Computed values

niobium disulphide(101) surface (space group P4_2/mnm), 8.7 Å thick layer | PBEsol | theoretical electronic band gap 0.00 eV [observed: bulk NbS2 (phase not stated): band gap 0 eV (a metal, no gap)]